First-principles data

| Crystal | Case | Method | Shortest O-Ru distance [Å] | Bader charge of the O solute [e] | Voronoi volume of the O solute [Å³] |
|---|---|---|---|---|---|
| O interstitial at the asymmetric 64° (8 -9 1 12)/(3 2 -5 -18) grain boundary in hcp Ru | site at rank 2 of 159 in descending stability according to a machine-learned interatomic potential, solute atoms per area 0.8 nm⁻² | r2SCAN | 1.95 | -0.96 | 12.1 |